Computed values

| Formula | Space group | Functional | Remark | Magnetization M [Bohr magnetons per atom] |
|---|---|---|---|---|
| monoclinic NiTi(PO4)2 | C2/m | r2SCAN+U | - | 0.0 |
| BeAlGeN3 | Cmc21 | DFT-r2SCAN | - | 0.0 |
| MgCdZn2S4 | I-4 | DFT-r2SCAN | - | 0.0 |
| orthorhombic TlBa2InO5 | Ima2 | DFT-r2SCAN | - | 0.0 |
| hexagonal Sr5Al5Ge | P-6m2 | r2SCAN+rVV10 | - | 0.0 |
| tetragonal Ta2Se | P4/nmm | r2SCAN+D4 | - | 0.0 |
| InSb2Se6 | P-31m | r2SCAN+rVV10 | - | 0.0 |
| orthorhombic Cs2Cd3S4 | Ibam | r2SCAN+rVV10 | - | 0.0 |
| Co3Cu6Ag2Au2Al6 | I4/mmm | DFT-r2SCAN | the magnetic order is undecided | 0.0 |
| monoclinic K2Ra2BaO4 | C2/m | DFT-r2SCAN | - | 0.0 |
| monoclinic Ag2RuNbO6 | C2 | DFT-r2SCAN | - | 0.0 |
| triclinic Ba4Fe3V(SO4)8 | P-1 | r2SCAN+U | the magnetic order is undecided | 0.2 |
| monoclinic Y7ScO12 | C2/c | r2SCAN+rVV10 | - | 0.0 |
| trigonal Zr3C2Te | P-3m1 | DFT-r2SCAN | - | 0.0 |
| hexagonal W4Si8N16F | P-6m2 | DFT-r2SCAN | - | 0.0 |
| orthorhombic aluminum monophosphide (AlP) | Pbam | r2SCAN+rVV10 | - | 0.0 |
| MgZn2-type ZrTc2 | - | DFT-r2SCAN | - | 0.0 |
| CaPt8Cu18Ag4Zn | P4/mmm | DFT-r2SCAN | - | 0.0 |
| rock-salt chromium(III) nitride | Fm-3m | r2SCAN+rVV10 | - | 0.0 |
| tetragonal IrTa2O6 | P42/mnm | DFT-r2SCAN | - | 0.0 |
| cubic lanthanum(III) hydride (LaH3) | Pm-3m | DFT-HSE06 | - | 0.0 |
| triclinic Hf2Si2Te3S4 | P-1 | r2SCAN+rVV10 | - | 0.0 |
| Tl7ReP8O16F16 | C2/m | r2SCAN+rVV10 | the magnetic order is undecided | 0.1 |
| CaIn2P2 | P63/mmc | HSE06+D3 | - | 0.0 |
| tetragonal In2SnBi | P4mm | r2SCAN+rVV10 | - | 0.0 |
| trigonal Ba8Ca2V6O25 | P3 | DFT-r2SCAN | - | 0.0 |
| rhombohedral CsInB2N2 | R-3m | r2SCAN+rVV10 | - | 0.0 |
| triclinic ordered TiSn0.125Si1.875O6 | P1 | DFT-r2SCAN | - | 0.0 |
| rhombohedral Zr3Pb2C2 | R-3m | r2SCAN+rVV10 | - | 0.0 |
| hexagonal ordered W0.75Mo0.25S2 | P-6m2 | HSE06+D3 | - | 0.0 |
| Co2(SeO3)(TeO3) | R-3 | r2SCAN+U+rVV10 | - | 0.0 |
| orthorhombic PdBe4Zn | Pmma | DFT-r2SCAN | - | 0.0 |